{"compound": "diamond-cubic Ge", "space_group": "Fd-3m", "system": "S on Ge's site next to interstitial O, at the measured lattice, charge +1, spin 1/2, about C1 symmetry", "method": "r2SCAN on HSE06 geometries", "net spin on all the Ge atoms [electrons]": 0.91, "net spin on all the O atoms [electrons]": 0.01, "net spin on all the S atoms [electrons]": 0.08}
{"compound": "adsorbate-free Mo (110) facet", "system": "C atom (bonded to 2 H, N and C; one of 4 alike) of intact adsorbed Hf(NEtMe)4, adsorbed at a surface density of 0.65 × 10¹⁴ per cm²", "method": "r2SCAN+rVV10", "shortest bond length C-H [Å]": 1.09, "longest bond length C-H [Å]": 1.12, "bond length C-N [Å]": 1.47, "bond length C-C [Å]": 1.53, "height above the adsorbate-free surface's top heavy atom [Å]": 2.8}
{"compound": "reaction Rh(EtCp)* + H* → Rh* + EtCpH* on Rh(100)", "system": "EtCpH: 1-ethylcyclopentadiene", "method": "rev-vdW-DF2", "remark": "this method puts whole depositions too far uphill", "reaction energy (each species adsorbed separately) [eV]": 0.48}
{"compound": "amorphous SiO2 with 4.1 OH groups per square nanometer", "system": "reaction O-H* + O-Fe(C5H5)* → (O)2Fe* + CpH (later ligand exchange; following O-H* + FeCp2 → O-Fe(C5H5)* + CpH; the grafted Fe is bonded to one O and one OH of the surface), 1.45 nm² surface cell", "method": "r2SCAN+rVV10", "remark": "a structure isn't fully relaxed; one patch of a glass that a learned potential made", "zero-point correction to the activation barrier [eV]": -0.09}
{"compound": "gas-phase dissociative electron attachment e⁻ + Sb(OEt)3 → Sb(OEt)2 + OEt⁻", "method": "CCSD(T)//ωB97X-D3(BJ)", "remark": "not checked against measurements", "thermochemical threshold energy at 0 K [eV]": 1.74}
{"compound": "zinc-blende gallium arsenide", "system": "point defect Ru_Ga, lowest-energy configuration for each charge state", "method": "HSE06 hybrid DFT", "relaxation volume (charge 0) [Å³]": -3.8, "slope of the formation energy with tensile biaxial strain in the (001) plane (charge 0, minimum over orientations) [meV/%]": -16, "slope of the formation energy with tensile biaxial strain in the (001) plane (charge 0, maximum over orientations) [meV/%]": 38, "slope of the formation energy with tensile strain under uniaxial stress along [110] (charge 0, minimum over orientations) [meV/%]": -42, "slope of the formation energy with tensile strain under uniaxial stress along [110] (charge 0, maximum over orientations) [meV/%]": 27}
{"compound": "interstitial-type H defect near the boundary of non-crystalline Al2O3 on non-crystalline Si3N4", "system": "amorphous Al2O3 layer, 0.5 Å away from interface 2, bonded to 1 oxygen when the charge is +1 and to 2 aluminum when it is -1, Fermi level at the top of the valence band of amorphous Si3N4, with respect to H2 molecules", "method": "HISS", "remark": "one site in one model; the H stays a proton, with its electrons on the stack's own atoms; not checked against measurements", "formation energy (charge 0) [eV]": 1.56}
{"compound": "tantalum nitride", "space_group": "P-62m", "system": "point defect Co_Ta, lowest-energy inequivalent site, rich limits bounded by the elemental phases or spontaneous vacancy formation, competing compounds not considered", "method": "PBEsol on r2SCAN geometries", "remark": "not checked against measurements; may not be converged with the cell's size", "solution energy (Ta-rich, Co from bulk Co) [eV]": 3.14, "solution energy (N-rich, Co from bulk Co) [eV]": 0.46}
{"compound": "fluorinated monoclinic HfO2(-111), with 18.3 F per nm², after adding 6.1 HF per nm²", "system": "one impact of a neutral 25 eV Ar atom, at normal incidence, lateral offsets 1.12 Å from H (2.2 Å down from the top) and 0.58 Å from O (2.9 Å down from the top), surface at 0 K, at F_max on the projectile", "method": "r2SCAN+rVV10 on r2SCAN geometries", "remark": "not checked against measurements; one trajectory, not a mean", "potential energy (relative to the slab at rest and the projectile far away) [eV]": 7.78}
{"compound": "amorphous In-Ga oxide (In:Ga = 1:5)", "system": "O atom (neighbours Ga at 1.86 Å (which has 4 O), Ga at 1.90 Å (5 O), Ga at 1.90 Å (5 O)), defect-free, quenched sample 6, 1 eV broadening, energy scale calibrated to ZnO's measured peak", "method": "r2SCAN with a full core hole", "remark": "such values missed their lab check; a learned potential made the glass", "onset of the O K-edge absorption (where the cross-section reaches 0.25 Mb) [eV]": 533.17, "centroid of the O K-edge absorption (over 528 to 548 eV) [eV]": 538.90, "peak energy of the O K-edge absorption (1st of 2 peaks) [eV]": 534.9, "peak energy of the O K-edge absorption (2nd of 2 peaks) [eV]": 537.0}
{"compound": "gaseous Ru(dmbd)(CO)3", "system": "name: tricarbonyl(2,3-dimethylbutadiene)ruthenium", "method": "binary-encounter-Bethe (BEB) theory on G0W0 levels//ωB97X-D3(BJ)", "remark": "not checked against measurements", "total electron-impact ionization cross section at 10 eV [Å²]": 0.680, "total electron-impact ionization cross section at 12 eV [Å²]": 2.06, "total electron-impact ionization cross section at 15 eV [Å²]": 4.59, "total electron-impact ionization cross section at 20 eV [Å²]": 11.0, "total electron-impact ionization cross section at 30 eV [Å²]": 20.8, "total electron-impact ionization cross section at 50 eV [Å²]": 29.0}
{"compound": "AlGa3P4", "space_group": "P-43m", "system": "point defect Ru_Ga, ordered alloy, under the most favorable growth conditions for the defect, Δμ_Ru = -0.7 eV and Δμ_Ga = -0.37 eV relative to the elemental phases", "method": "r2SCAN with HSE06 band edges", "remark": "not checked against measurements", "formation energy with Fermi level in mid gap [eV]": 2.35}
{"compound": "gas-phase dissociation SeMe(NEt2)⁻ (in loosely held pieces) → Se(NEt2)⁻ + CH3", "method": "ωB97M-V//ωB97X-D3(BJ)", "remark": "not checked against measurements", "dissociation energy at 0 K [eV]": 0.89}
{"compound": "amorphous InGaZnO4 slab bearing 6.9 OH per square nanometer of surface", "system": "band of the bend of OH bonded to Ga and In (one mode per cell) at the reacting site after the step O-H* + O-SiMe2(NMe2)* → (O)2SiMe2* + HNMe2 (earlier: SiMe2(NMe2)2 binds at O-H and loses NMe2 as HNMe2), cell area 1.2 nm²", "method": "r2SCAN+rVV10", "remark": "not checked against measurements; one small patch, and a learned potential made the glass; the product may have lower forms", "infrared intensity (per cell, field normal to the surface) [km/mol]": 2.2}
{"compound": "monoclinic ZrO2", "space_group": "P21/c", "system": "Pd on Zr's site, charge -3, spin 1/2, about C1 symmetry, nucleus: Zr with 7 O at 1.96 to 2.31 Å, 3.69 Å from the atom with the most spin", "method": "HSE06 hybrid DFT", "remark": "hardly checked against measurements for such a metal; the isotropic part is numerically unsure by about 3 MHz; the isotropic part lacks core polarization", "principal ⁹¹Zr hyperfine value (smallest in size) [MHz]": -1.31, "principal ⁹¹Zr hyperfine value (middle in size) [MHz]": -2.46, "principal ⁹¹Zr hyperfine value (largest in size) [MHz]": -3.18}
{"compound": "SiO2 on GaN(1-100)", "system": "Ga atom (bonded to 3 N at 1.97 to 2.07 Å and 1 Ga at 2.65 Å; 1.9 Å from the defect's centre; 4.5 Å into the GaN from the interface) (the lower in binding energy of 2 such) at an N vacancy (charge -1; 3.4 Å into the GaN from the interface) in a stack", "method": "HSE06 ΔSCF", "remark": "atoms' shifts narrowly missed their lab check; one small model of the interface", "core-level Ga 2p binding-energy shift (relative to the mean line inside the GaN without the defect) [eV]": -0.91}
{"compound": "W on the Ni site at the Σ3 (112)[1-10] symmetric tilt grain boundary of CsCl-type NiAl", "system": "solute concentration per unit boundary area: 1.24 nm⁻²", "method": "r2SCAN meta-GGA", "remark": "not checked against measurements", "segregation energy from the same sort of site in bulk NiAl (negative if bound) (most stable site) [eV]": -0.47}
{"compound": "elementary step SiH2I2(ads) → SiH2I(ads) + I(ads) on PF3-precovered (2.9 nm⁻²) δ-Ni2Si(100) with Ni termination, indexed in the b < a < c setting", "system": "surface cell area 1.05 nm²", "method": "harmonic transition-state theory on optB88-vdW//rev-vdW-DF2", "remark": "the same calculation in rev-vdW-DF2 missed its lab check on clean surfaces' barriers; the layer rearranges into a higher form than its reference, and a lower one may exist; a pose with a barely broken bond is lower; an adsorbate has partly split; an adsorbed state may be short-lived; it may split as it lands", "log10 of the forward rate constant in s⁻¹ (200 °C)": 9.4, "log10 of the forward rate constant in s⁻¹ (300 °C)": 9.9, "log10 of the forward rate constant in s⁻¹ (400 °C)": 10.3}
{"compound": "rutile tin dioxide", "space_group": "P4_2/mnm", "system": "nearest-neighbor Zn_Sn–V_O pair, charge +1, spin 1/2, about Cs symmetry, nucleus: Sn with 6 O at 1.99 to 2.17 Å, 2.17 Å from the atom with the most spin", "method": "PBEsol on HSE06 geometries", "net spin on the atom (in its Voronoi cell) [electrons]": -0.006}
{"compound": "splitting of cyclo[CH2CH2CH2CHCH2CH2CHCH] into cycloocta-1,5-diene and atomic hydrogen on platinum (111) (all species adsorbed)", "system": "cod: 1,5-cyclooctadiene", "method": "rev-vdW-DF2", "C-H distance in the transition state (breaking bond) [Å]": 1.71, "magnitude of the transition state's imaginary frequency (rigid slab) [cm-1]": 573, "net Bader charge on the adsorbate in the transition state [e]": 0.28, "zero-point correction to the forward barrier [eV]": -0.15}
{"compound": "NH2/NH-terminated β-Si3N4(0001) (6.0 and 6.0 nm⁻², respectively)", "system": "reaction N-Ti(NH2)2(NMe2)* + NH3 → N-Ti(NH2)3* + HNMe2 (co-reactant's ligand exchange; following N-H* + Ti(NMe2)4 → N-Ti(NMe2)3* + HNMe2 and then N-Ti(NMe2)3* + NH3 → N-Ti(NH2)(NMe2)2* + HNMe2 and then N-Ti(NH2)(NMe2)2* + NH3 → N-Ti(NH2)2(NMe2)* + HNMe2; the grafted Ti is bonded to one NH of the surface), 1.50 nm² supercell", "method": "RPBE//r2SCAN+rVV10", "remark": "r2SCAN+rVV10 missed its lab check on barriers", "activation barrier (from the adsorbed state) [eV]": 1.13, "transition-state energy (relative to the separated reactants) [eV]": 1.23, "reverse barrier (from the adsorbed products) [eV]": 0.22, "overall barrier (largest rise from any state to a later one, desorption included) [eV]": 1.23}
{"compound": "the reaction Al(CH3)3Cl* + NiCl* → Al(CH3)2Cl* + Ni(CH3)Cl* on Al-terminated Ni2Al3(10-11)", "method": "harmonic transition-state theory on optB88-vdW//rev-vdW-DF2", "remark": "the same calculation in rev-vdW-DF2 missed its lab check on barriers; the barrier may be far too high, as the path may not begin at the reactant's lowest pose; only an estimate, as no saddle converged", "log10 of the forward rate constant in s⁻¹ (200 °C, per site at unit coverages)": -6.2, "log10 of the forward rate constant in s⁻¹ (300 °C, per site at unit coverages)": -3.4, "log10 of the forward rate constant in s⁻¹ (400 °C, per site at unit coverages)": -1.5, "log10 of the backward rate constant in s⁻¹ (300 °C, per site at unit coverages)": -6.7}
{"compound": "oxygen vacancy near the HfSiO4/Si(001) interface", "system": "2.7 Å into the amorphous HfSiO4 from interface 1, the upper (001) face of Si against HfSiO4, at a site bonded to 2 Hf + 1 Si, Fermi level at the VBM of Si, against O2 molecules", "method": "r2SCAN meta-GGA", "remark": "one site in one model; includes a wider rearrangement of the stack; not converged with the cell's size; a lower structure may be missing; not checked against measurements", "formation energy (charge +2) [eV]": 5.57}
{"compound": "α-alumina", "system": "nearest-neighbor Ca_Al–H_i pair, charge +1, spin 1/2, about C1 symmetry, nucleus: O with 3 Al at 1.85 to 1.94 Å, 1 Ca at 2.08 Å and 1 O at 2.10 Å, 2.1 Å from the atom with the most spin", "method": "PBEsol on HSE06 geometries", "isotropic ¹⁷O hyperfine coupling a [MHz]": -58.7, "axial ¹⁷O hyperfine coupling b (A∥ = a + 2b) [MHz]": -55.5, "quadrupole coupling eQVzz/h of ¹⁷O [MHz]": -4.43, "net spin on the atom (in its Voronoi cell) [electrons]": 0.341}
{"compound": "amorphous InGaZnO_x (In/Ga/Zn molar ratio 2/1/2)", "system": "Zn atom (bonded to 4 O; 3.90 Å from the defect) at an O vacancy holding one H (charge +1; as H on metal; the missing O was bonded to 1 In and 3 Zn; nearest metals Zn at 1.9 Å, Zn at 2.3 Å, Zn at 2.5 Å, In at 2.8 Å and Zn at 3.8 Å)", "method": "r2SCAN meta-GGA", "remark": "such values missed their lab check; a learned potential made the glass", "quadrupole coupling C_Q of ⁶⁷Zn [MHz]": 15.3, "field-gradient asymmetry η": 0.60}
{"compound": "antipolar o-ZrO2 (Pbca) with 12.5% Eu cation substitution compensated by 3.12% vacancies on the O sublattice", "system": "unstressed, disorder represented by a single Zr28Eu4O62 quasirandom cell", "method": "HSE06 on r2SCAN+rVV10 geometries", "remark": "not checked against measurements; a more distorted form of the stress-free polar phase is lower; 4f levels left out", "highest filled level relative to the polar Pca21 phase's (aligned at the anions) [eV]": -0.03, "lowest empty level relative to the polar Pca21 phase's (aligned at the anions) [eV]": 0.17}
{"compound": "vapor-phase conversion of WOF4 and SiCl(CH3)3 into WOClF3 and SiF(CH3)3 by exchange of ligands", "method": "r2SCAN-D4//ωB97X-D3(BJ)", "remark": "not checked against measurements", "activation enthalpy at 298 K (from separated reactants, singlet path) [kJ/mol]": 57.1}
{"compound": "ordered inverse spinel zinc orthostannate", "space_group": "P4_122", "system": "point defect Ni_Zn, Wyckoff 4a site, 6-fold coordinated by O, mean neighbour distance 2.13 Å", "method": "HSE06 hybrid DFT", "distance from the Ni atom to its nearest neighbour, O (charge +2) [Å]": 1.89, "displacement of the Ni atom from the lattice site (charge +2) [Å]": 0.13, "distance from the Ni atom to its nearest neighbour, O (charge +1) [Å]": 1.91, "displacement of the Ni atom from the lattice site (charge +1) [Å]": 0.11, "distance from the Ni atom to its nearest neighbour, O (charge 0) [Å]": 2.06, "displacement of the Ni atom from the lattice site (charge 0) [Å]": 0.08}
{"compound": "titanium monosilicide", "space_group": "Pnma", "system": "neutral point defect V_Ti", "method": "PBEsol on r2SCAN geometries", "remark": "not checked against measurements", "formation energy (against bulk Ti) [eV]": 3.44}
{"compound": "homogeneous gas-phase protolytic reaction between Ti(OH)3Cl and H2O producing Ti(OH)4 and HCl", "method": "transition-state theory with Eckart tunneling on r2SCAN-D4//ωB97X-D3(BJ)", "remark": "the same calculation in ωB97M-V missed its lab check on rates", "log10 of the rate constant in cm³ molecule⁻¹ s⁻¹ (100 °C, high-pressure limit)": -15.3, "log10 of the rate constant in cm³ molecule⁻¹ s⁻¹ (200 °C, high-pressure limit)": -15.0, "log10 of the rate constant in cm³ molecule⁻¹ s⁻¹ (300 °C, high-pressure limit)": -14.7, "log10 of the rate constant in cm³ molecule⁻¹ s⁻¹ (400 °C, high-pressure limit)": -14.5}
{"compound": "amorphous In-Zn-O with In:Zn = 1:1", "system": "Zn atom (bonded to 4 O; 3.54 Å from the defect) (the higher in coupling of 2 such) at an O vacancy (charge +2; the missing O was bonded to 1 In and 2 Zn; nearest metals Zn at 2.0 Å, In at 2.1 Å, Zn at 2.4 Å, Zn at 3.4 Å and Zn at 3.4 Å)", "method": "HSE06 on r2SCAN geometries", "remark": "such values missed their lab check; a learned potential made the glass; includes a lasting rearrangement of the glass", "quadrupole coupling C_Q of ⁶⁷Zn [MHz]": 22.1}
{"compound": "amorphous In-Ga-O with In:Ga = 3:1", "system": "Ga atom (bonded to 4 O; 3.47 Å from the defect) at interstitial H (charge +1; as a hydroxyl; nearest metals In at 2.5 Å, In at 2.7 Å, In at 2.9 Å, In at 3.2 Å and In at 3.3 Å)", "method": "r2SCAN meta-GGA", "remark": "not checked against measurements; a learned potential made the glass; without the cell's charged background, about 0.2 eV higher per unit of positive charge; with the core hole its sign may differ", "initial-state Ga 1s binding-energy shift (relative to its element's mean in the defect-free film) [eV]": 0.07, "initial-state Ga 1s binding-energy shift (relative to the same atom without the defect) [eV]": 0.02}